compound	symmetry	system	expt.	method	remark	result
V9Mo2	C2/m	-	-	HSE06	-	density of states N(E) averaged over approximately EF ± 0.4 eV 1.036 states/eV per atom
NaLiZnSe2(010)	C2/m	4.0 Å film	-	HSE12+SOC	-	electron affinity χ 2.28 eV
Y3PSb2	C2/m	-	-	r2SCAN+D3(BJ)	-	density of states N(E) averaged over approximately EF ± 0.4 eV 0.142 states/eV per atom
Hf3Zn3N	Fd-3m	Ge(Zn) (6-fold site), 1 in 12	-	r2SCAN	-	lattice parameter a 11.96 Å; average distance from the impurity site to the 6 nearest atoms 2.641 Å; ΔV_atom/V_atom 0.420 %
HgGaTeI	P3m1	-	-	optB88-vdW	doubtful: it includes the strain energy of another functional's geometry	heat of formation -0.50 eV/atom
CaZn2Al2	P4/nmm	-	-	HSE06	-	density of states N(E) averaged over approximately EF ± 0.4 eV 0.302 states/eV per atom
hexagonal PtSn	-	-	-	PBEsol	-	density of states N(E) averaged over approximately EF ± 0.4 eV 0.378 states/eV per atom
Y2Ag2Mg3	C2/m	-	-	PBEsol	-	S-wave velocity of the polycrystalline material 2.319 km s⁻¹; elastic Debye temperature θD 272.6 K
Ba4Sn2Bi5	P2/m	-	-	HSE06	-	heat of formation -0.75 eV/atom
InAl5As3Sb3	P3m1	Si(In), 1 in 4	-	r2SCAN	-	lattice parameter a 4.244 Å; c-axis lattice parameter 20.66 Å; average distance from the impurity site to the 4 nearest atoms 2.428 Å; ΔV_atom/V_atom -0.813 %
cinnabar-type CdTe	-	-	CdTe (cubic, F-43m): band gap 1.45 eV	vdW-DF	-	computed widest band gap in the vicinity of the Fermi level 0.225 eV; computed ε(lowest unoccupied) − ε(highest occupied) 0.225 eV
Sr6SiSn2(10-10)	P-62m	14.9 Å film	-	HSE06	-	work function Φ 2.30 eV